## bare Cu(111) surface, ordered monolayer of the phosphonic acid C11H26NO3P (R-PO(OH)2 → RPO3H* + ½ H2, R = 11-aminoundecyl), 4.55 molecules per nm², 1 per cell
optB88-vdW on rev-vdW-DF2 geometries results
remark: not checked against measurements
reaction energy per molecule (from the uncoated surface and the gas, negative if favourable): -2.80 eV

## bare α-Al2O3(0001), ordered monolayer of the thiol C12H23F3S (R-SH → RS* + H*, R = 12,12,12-trifluorododecyl, H* on a surface anion), 3.83 molecules per nm², 3 per cell
r2SCAN+rVV10 on rev-vdW-DF2 geometries results
remark: not checked against measurements; includes a rearrangement of the surface; a surface atom has sunk, which raises the work function, and another form may be as low
reaction energy per molecule (from the uncoated surface and the gas, negative if favourable): -2.44 eV

## bare Ru(0001) surface, ordered monolayer of the carboxylic acid C3H6O2 (R-COOH → RCOO* + ½ H2, R = ethyl), 5.29 molecules per nm², 1 per cell
rev-vdW-DF2 results
remark: not checked against measurements
reaction energy per molecule (from the uncoated surface and the gas, negative if favourable): -1.48 eV
reaction energy per area (from the uncoated surface and the gas, negative if favourable): -7.8 eV/nm²
work function of the uncoated surface: 5.33 eV

## unmodified HfO2(-111) in the monoclinic phase, ordered monolayer of the amine C4H11N (R-NH2 → RNH2*, R = butyl), 2.29 molecules per nm², 1 per cell
rev-vdW-DF2 results
remark: not checked against measurements
reaction energy per molecule (from the uncoated surface and the gas, negative if favourable): -1.72 eV
reaction energy per area (from the uncoated surface and the gas, negative if favourable): -3.9 eV/nm²

## bare TiN(100), ordered monolayer of the carboxylic acid C7H6O2 (R-COOH → RCOO* + ½ H2, R = phenyl), 3.74 molecules per nm², 1 per cell
optB88-vdW on rev-vdW-DF2 geometries results
remark: not checked against measurements
reaction energy per molecule (from the uncoated surface and the gas, negative if favourable): -2.84 eV

## clean (101) facet of anatase-phase TiO2, ordered monolayer of the alcohol C4H10O (R-OH → RO* + H*, R = butyl, H* on a surface anion), 3.45 molecules per nm², 2 per cell
rev-vdW-DF2 results
remark: not checked against measurements; protons moved, so the layer isn't quite the equation's product
reaction energy per molecule (from the uncoated surface and the gas, negative if favourable): -1.23 eV
reaction energy per area (from the uncoated surface and the gas, negative if favourable): -4.2 eV/nm²

## bare Co(0001) surface, ordered monolayer of the phosphonic acid C12H27O3P (R-PO(OH)2 → RPO3H* + ½ H2, R = dodecyl), 4.76 molecules per nm², 1 per cell
BEEF-vdW on rev-vdW-DF2 geometries results
remark: not checked against measurements
reaction energy per molecule (from the uncoated surface and the gas, negative if favourable): -1.60 eV
work function of the uncoated surface: 5.14 eV

## bare Mo(110) surface, ordered monolayer of the alcohol C12H26O (R-OH → RO* + ½ H2, R = dodecyl), 4.09 molecules per nm², 2 per cell
optB88-vdW on rev-vdW-DF2 geometries results
remark: not checked against measurements
reaction energy per molecule (from the uncoated surface and the gas, negative if favourable): -3.07 eV

## hydroxylated (0001) surface of α-quartz SiO2 (geminal silanols, 9.7 OH/nm²), ordered monolayer of the aminosilane C6H17NSi (O-H* + R-SiMe2(NMe2) → O-SiMe2R* + HNMe2, R = ethyl), 1.95 molecules per nm², 2 per cell
BEEF-vdW on rev-vdW-DF2 geometries results
remark: not checked against measurements
reaction energy per molecule (from the uncoated surface and the gas, negative if favourable): -0.77 eV

## unmodified WO3(001) in the monoclinic phase, ordered monolayer of the carboxylic acid C12H24O3 (R-COOH → RCOO* + H*, R = 11-hydroxyundecyl, H* on a surface anion), 3.69 molecules per nm², 2 per cell
optB88-vdW on rev-vdW-DF2 geometries results
remark: not checked against measurements; protons moved, so the layer isn't quite the equation's product
reaction energy per molecule (from the uncoated surface and the gas, negative if favourable): -2.73 eV